Calculated properties

- a-HfO2 covered by crystalline Ti3MoC4: r2SCAN (remark: a learned potential made the glass; this method failed its lab check) effective work function 4.475 eV
- orthorhombic Sr3GeO(100)/zinc-blende ZnTe(110) heterointerface: r2SCAN+rVV10 with HSE06 band edges valence band offset (Sr3GeO relative to ZnTe) 1.08 eV, conduction band offset (Sr3GeO relative to ZnTe) -0.30 eV
- TiSi on top of Si(001), with Mo segregation: r2SCAN with HSE06 band edges (remark: this method failed its lab check) n-SBH 0.45 eV, p-SBH 0.67 eV
- P42/mnm IrO2(110) on Cmcm TaB(010): r2SCAN+rVV10 work of separation per unit area 5.78 J/m², shortest interatomic distance across the interface 2.15 angstrom, contact potential V_c 1.69 eV